We ran DFT (r2SCAN) on FeIr3 in P4/mmm and found that its mean atoms-in-molecules (AIM) basin volume for Fe is 9.5 Å3 and its mean atoms-in-molecules (AIM) basin volume for Ir is 15.1 Å3.